DFT results

| compound | space group | functional | result | observed |
|---|---|---|---|---|
| rhombohedral Th<sub>2</sub>O<sub>2</sub>NF | R3m | HSE | theoretical direct band gap 4.54 eV; density 9.82 g/cm^3; E<sub>compound</sub> − E<sub>competing</sub> phases 35 meV per atom | - |
| zinc-blende CdSe | - | r2SCAN+rVV10 | theoretical direct band gap 1.00 eV | band gap 1.7 eV (zincblende, 300 K) |